When a (10-10)-oriented surface of ZrCoGa (P-62m) (terminated by half a plane of Ga, with ZrCoGa beneath) is calculated with r2SCAN meta-GGA, the vacuum work function is 4.25 eV.